| formula | symmetry | system | method | calculated bandgap energy [eV] |
|---|---|---|---|---|
| tetragonal IrPd3Cu4 | No. 123 | keeping the IrPd3Zn4 lattice | GGA-PBEsol | 0.00 |
| monoclinic GaBN2 | No. 8 | - | HSE06 | 4.86 |